DFT-r2SCAN predicts that an In atom (bonded to 6 O at 2.10 to 2.30 Å) in In-Zn-O in the amorphous phase (In:Zn at. ratio 5:1) (defect-free, melt-quenched sample 1) (remark: such values missed their lab check, which had only other elements; a learned potential made the glass) has a quadrupole coupling C_Q of ¹¹⁵In of -174 MHz and a field-gradient asymmetry η of 0.82.

one-shot HSE06 on r2SCAN+rVV10 orbitals and geometries gives a T-phase (P42/nmc) HfO$_{2}$ (101) film with 6 layers of metal ions and vacuum on both sides (indexed on a 3.6 × 3.6 × 5.2 Å cell, bare, doped with 1 Al for Hf and 1 interstitial H per 45 Å² cell, dopants in the middle layers) (remark: not checked against measurements; the doped film is only metastable; the k-mesh can miss a band edge) an ionisation energy (face with the higher vacuum level) of 7.90 eV, an ionisation energy (face with the lower vacuum level) of 7.86 eV, an electron affinity (face with the higher vacuum level) of 2.12 eV, an electron affinity (face with the lower vacuum level) of 2.08 eV and a theoretical band gap (counting any surface states) of 5.79 eV.

DD-RSH-CAM gives substitutional Sr on the Al site in alpha-alumina (remark: a lower state may be missing; a charge may not be stable; the host's gap may be too wide; this method missed its lab check) a transition level above valence band (+1/0) of 2.31 eV, a transition level below conduction band (+1/0) of 7.67 eV, a transition level above valence band (0/-1) of 2.49 eV and a transition level below conduction band (0/-1) of 7.49 eV.

transition-state theory on rev-vdW-DF2//r2SCAN+rVV10 gives the reaction BuNH2 → C4H10N* + H* (by C-H scission, with the H going to the surface's N; BuNH2 = butylamine) on clean TiN(100) (10 Pa gas pressure, 1.16 nm² cell) (remark: this method missed its lab check on sticking probabilities; the product can fall back, so it assumes a further step that takes 1 s; with estimated vibrations) a log10 of the net rate per site in s⁻¹, ignoring competing reactions (150 °C) of -15.1, a log10 of the net rate per site in s⁻¹, ignoring competing reactions (250 °C) of -14.8, a log10 of the net rate per site in s⁻¹, ignoring competing reactions (350 °C) of -14.6 and a log10 of the net rate per site in s⁻¹, ignoring competing reactions (450 °C) of -14.5.

r2SCAN ΔSCF on HSE06 geometries gives the mean line of the regular Si atoms inside the amorphous SiO2 in a stack of a-HfO$_{2}$/a-SiO$_{2}$ stack (remark: one small model of the interface) a core-level Si 2p binding energy (from the valence band maximum of amorphous HfO2, calibrated to one measured line) of 100.88 eV.

DFT-HSE06 gives substitutional Ti on the Mo site in 2H-molybdenum diselenide [P6$_{3}$/mmc] (remark: this method missed its lab check) a lowest stable charge of -2 e.

ωB97M-V/C-PCM//B3LYP-D4 predicts that Si-O hydrolysis aided by H2NCH2CH2NH2 (aqueous, SiO$_{2}$ modeled as the cluster Si(OSiH$_{3}$)$_{2}$(OH)-OSiH$_{3}$) (3 extra explicit H2O, [etchant] = 1 M, associative pathway) (remark: this method missed its lab check) has a Gibbs energy of the reactant complex relative to the separated reactants (25 °C) of 9.5 kJ/mol, a Gibbs energy of the first transition state relative to the separated reactants (Si-O forms and H transfer, 25 °C) of 52.6 kJ/mol, a Gibbs energy of the first intermediate relative to the separated reactants (adduct, 25 °C) of 36.3 kJ/mol, a Gibbs energy of the second intermediate relative to the separated reactants (adduct, 25 °C) of 12.7 kJ/mol, a Gibbs energy of the third transition state relative to the separated reactants (Si-O breaks, 25 °C) of 46.7 kJ/mol and a Gibbs energy of the product complex relative to the separated reactants (25 °C) of 8.2 kJ/mol.

DFT-r2SCAN predicts that an In atom (neighbours O at 2.04, 2.06, 2.10, 2.18 and 2.30 Å; nearest metal Ga at 3.25 Å; 5.19 Å from the defect) at an O vacancy (charge +1; the missing O was bonded to 1 In and 2 Ga; nearest metals Ga at 1.5 Å, Ga at 2.0 Å, In at 2.5 Å, Ga at 3.3 Å and Ga at 3.6 Å) in In-Ga-O in the amorphous phase (In:Ga at. ratio 1:5) (remark: a learned potential made the glass; this form is never the stable one in HSE06) has a net s spin on the atom (in its PAW sphere) of 0.005 electrons, a net p spin on the atom (in its PAW sphere) of 0.002 electrons and a net d spin on the atom (in its PAW sphere) of 0.000 electrons.